First-principles data

We ran r²SCAN ΔSCF on r²SCAN+rVV10 geometries on a C atom (in C8H19HfO3; bonded to 3 H and C; one of 6 alike) of the adsorbed product of the step O-Hf(OtBu)3* + H2O → O-Hf(OH)(OtBu)2* + tBuOH (earlier: Hf(OtBu)4 binds at O-H and loses OtBu as tBuOH) on hydroxylated (-111) face of monoclinic-phase HfO2 bearing 2.3 terminal and 2.3 bridging OH groups per square nanometer (at a coverage of 0.76/nm²) (remark: not checked against measurements; the product may have lower forms) and found that its core-level C 1s binding-energy shift (relative to C bonded to 3 H and C in gaseous Hf(OtBu)4) is 0.29 eV, its initial-state part of the C 1s shift (relative to C bonded to 3 H and C in gaseous Hf(OtBu)4) is 0.93 eV and its final-state (screening) part of the C 1s shift (relative to C bonded to 3 H and C in gaseous Hf(OtBu)4) is -0.64 eV.
We ran r²SCAN ΔSCF on r²SCAN+rVV10 geometries on a Si atom (in a molecule with no bond to the surface; bonded to 3 H and N) of intact adsorbed SiH3(NEt2) on low-cristobalite SiO2 (101) facet terminated by single silanols at 4.9/nm² (at a coverage of 0.61/nm²) (remark: not checked against measurements) and found that its core-level Si 2p3/2 binding-energy shift (relative to Si bonded to 3 H and N in gaseous SiH3(NEt2)) is 0.28 eV, its initial-state part of the Si 2p3/2 shift (relative to Si bonded to 3 H and N in gaseous SiH3(NEt2)) is 0.90 eV and its final-state (screening) part of the Si 2p3/2 shift (relative to Si bonded to 3 H and N in gaseous SiH3(NEt2)) is -0.62 eV.